Simulation summary

formula  case  method  shortest bond from adsorbate O to surface Ru [Å]
C2H5OH(ads) on clean Ru(10-10)  molecularly adsorbed at 1.09 per nm²  vdW-DF2  2.32